Crystal & System & Theory & Remark & Transition-state energy (relative to the separated reactants) [eV] & Activation barrier (from the adsorbed state) [eV] \\
\hline
methylated amorphous SiO2 (a model of SiOCH), with 2.8 Si-CH3 and 1.4 OH per nm² & reaction O-[C4H12NSi]* + Ta(NMe2)5 → O-Ta(NMe2)4* + [C4H12NSi]NMe2 (Ta(NMe2)5 = pentakis(dimethylamido)tantalum) at a full inhibitor layer of bis(dimethylamino)dimethylsilane (bound by SiMe2(NMe2)2 + H* → SiC4H12N* + C2H7N; 0.7 per nm²), 1.45 nm² cell & r2SCAN+rVV10 & not checked against measurements; a higher saddle may lie on the way; from a constrained structure, not a true saddle; one patch of a glass that a learned potential made; the slab may have a lower form & 2.32 & 3.06 \\